AlBAs2 (space group I2_12_12_1, #24), neutral B-on-As antisite defect (site 1 of 3), 32 atoms per supercell / DFT-PBEsol (remark: doubtful: the k-mesh, or the interpolation on it, may be too coarse) / theoretical largest spacing between adjacent energy levels near the Fermi level: 0.254 eV
4H-carborundum, substitutional B on the Si site (site 2 of 2), 1 of 16 replaced / GFN1-xTB (tight binding) / theoretical largest spacing between adjacent energy levels near the Fermi level: 2.304 eV / theoretical E_gap (HOMO-LUMO): 0.000 eV; vs experiment: undoped SiC (4H, P63mc): band gap 3.23 eV (300 K)